Simulation summary

Compound & Functional & Share of atoms swapped into the seed layer [%] \\
\hline
Al on Al(100), at 150 K and 0.1 ML/s & PBE hop and exchange barriers with kinetic Monte Carlo & 0.0 \\
Pd(100) homoepitaxy under −2% strain at 450 K and a deposition rate of 0.1 ML/s & PBE hop and exchange barriers with kinetic Monte Carlo & 0.0 \\
rhodium homoepitaxy on the (100) surface at a growth temperature of 490 K and a growth rate of 0.003 ML/s & PBE hop and exchange barriers with kinetic Monte Carlo & 0.0 \\
Cu grown on −2%-strained Pd(100) at 290 K and a deposition rate of 0.001 ML/s & PBE hop and exchange barriers with kinetic Monte Carlo & 0.0 \\
Pd/Rh(100) grown at 390 K with a flux of 0.3 ML s⁻¹ & PBE hop and exchange barriers with kinetic Monte Carlo & 0.0 \\